Pd5Cd (P4/mmm, No. 123) / HSE06 / lowest optical-branch frequency at the BZ center (negative for an imaginary mode) 64.39 1/cm
TaSe2 (R-3m, No. 166) / r2SCAN+D3(BJ) / lowest optical-branch frequency at the BZ center (negative for an imaginary mode) 148.3 1/cm